Computed values

When monoclinic KBiSSe (Cm) is calculated with DFT-HSE06, the energy per atom referenced to the R3m-ordered phase with 33% unlike pairs is 3.508 meV atom⁻¹.